| Formula | Method | Remark | Thermochemical threshold energy at 0 K [eV] |
|---|---|---|---|
| the gas-phase dissociative electron attachment e⁻ + SnMe(NH2) → Sn(NH2)⁻ + CH3 | ωB97M-V//ωB97X-D3(BJ) | not checked against measurements | 1.95 |
| gas-phase electron-impact dissociative ionization SeBr2 + e⁻ → Br⁺ + SeBr + 2e⁻ | B2GP-PLYP-D3(BJ)//ωB97X-D3(BJ) | not checked against measurements | 13.62 |